Calculations on rhombohedral Zn6MgS6Se [R3m, no. 160] (under 0.5 GPa) with HSE06 yield a volume change of -0.666 %. With TASK, we obtain for MnLi2SiTe4 [I-42m] an effective mass of electrons of 0.85 mₑ. Calculations on triclinic NbMnCdZnO6 [P1, no. 1] (ferromagnetic (100) planes stacked antiferromagnetically) with HISS yield a net magnetic moment μ of 0.0 Bohr magnetons per atom. With EAM (force field), we obtain for tetragonal Cu3Pt2Co2 [I4mm, no. 107] a G_VRH of 51.62 GPa, a Hill-averaged Young's modulus of 139.5 GPa, an elastic stiffness c11 of 233.7 GPa, an elastic stiffness c12 of 93.12 GPa, an elastic stiffness c13 of 140.8 GPa and an elastic stiffness c33 of 189.8 GPa. Calculations on BaCaAl2O5 [Cm] (on the lattice of SrCaAl2O5) with r2SCAN (remark: doubtful) yield a hole effective mass mh* harmonically averaged over directions of 1.590 mₑ. With r2SCAN, we obtain for Zr2Ta3Cr [R-3m] (+2.4% uniaxial strain along [1-100], other dimensions held) an average DOS within approximately ±0.2 eV of the Fermi level of 1.389 states/eV per atom, a strain energy of 7.625 meV/atom and a σ_uniaxial (tensile > 0) of 5.396 GPa. With HSE06+D3, we obtain for C6H10Cl4N4Sn [P-1] a crystal density of 1.883 g/cm^3, an average distance from each atom to its closest neighbor of 1.286 angstrom, a length of lattice vector a of 7.189 angstrom, a length of lattice vector c of 7.459 angstrom and an average of the 4 shortest interatomic distances from the Sn site of 2.720 angstrom. With PBEsol, we obtain for orthorhombic Au4Pd3La2 [Fmmm, no. 69] ((100)-plane biaxial strain: -3%) an average DOS within approximately ±0.2 eV of the Fermi level of 0.398 states/eV per atom, a strain energy of 29.68 meV/atom and an average in-plane stress (tensile positive) of -8.625 GPa. Calculations on Au8Al [C2/m] with EAM (force field) yield a volume per atom of 17 Å^3/atom. Calculations on tetragonal Ni2PtCoSi4 [I4mm, no. 107] ((001)-plane biaxial strain: -2.4%) with r²SCAN+rVV10+SOC yield an average DOS within approximately ±0.2 eV of the Fermi level of 0.286 states/eV per atom, a strain energy of 15.35 meV/atom and an average in-plane stress (tensile positive) of -8.926 GPa. Calculations on triclinic C2H7N3O2 [P-1, no. 2] (under 1 GPa) with PET-OMAD-S+D3(BJ) (machine-learned potential) (remark: without LO-TO splitting) yield a highest phonon wavenumber at q = 0 (without LO–TO splitting) of 3128 cm-1. With PET-OMat-S (machine-learned potential), we obtain for hexagonal SnCoTi [P-62m, no. 189] a min. optical phonon freq. at Γ (imag. as negative) of 88.88 cm-1. With HSE06, we obtain for trigonal HgCd2Te3 [P3m1, no. 156] a computed lowest direct band-gap energy E_dir of 0.485 eV. Calculations on trigonal Zn5CaAs4 [P-3m1, no. 164] with r2SCAN yield a formation energy per atom of -0.4 eV/atom. Calculations on AuGaS2 [P42/m] with PBEsol yield an elastic stiffness c33 of 59.95 GPa, an elastic stiffness c44 of 4.60 GPa, a Voigt-Reuss-Hill Poisson ratio ν_VRH of 0.226, a polycrystalline longitudinal sound velocity of 1.761 km s⁻¹, a polycrystalline transverse sound velocity of 1.048 km s⁻¹ and a Debye temperature (elastic) of 114.1 K. Calculations on Bi4Sn3O12 [I4/mmm] with r²SCAN+D3(BJ) yield a hole effective mass mh* harmonically averaged over directions of 1.368 mₑ.